DFT results

Within vdW-DF3-opt2, polar orthorhombic HfO2 (No. 29) (uniaxial strain ε = -1.5% along [001]) is found to have an E_strained − E_unstrained of 2.791 meV/atom and a uniaxial tensile stress (negative in compression) of -4.878 GPa.